At the r²SCAN level, a neutral Zn vacancy in Y3Rh2AuZn3 (space group P31m) (27-atom cell) shows an average displacement of first-nearest-neighbor atoms away from the defect site of 0.007 angstrom and a largest host-atom relaxation distance of 0.148 angstrom.
At the N12 level, CuZr4As(101) surface (space group P4/mcc) (4.1 Å film) (remark: doubtful: it includes the strain energy of another functional's geometry) shows an E_surf of 1.8 J/m^2.
According to r²SCAN, Al8Cu2Pt2CaSr3 (space group Cm) has an average volume per atom of 21 Å³ per atom.
According to GGA-PBEsol, a thin (001)-oriented layer of BiSnAu2 (about 8 Å thick ({10-10} on the underlying hexagonal axes), with Sb for the outermost Bi) has a mean NN distance of 2.778 angstrom, a height difference Δz between the highest and lowest atoms of 5.969 angstrom and a d_NN between a substituted site and the rest of the film of 2.830 angstrom.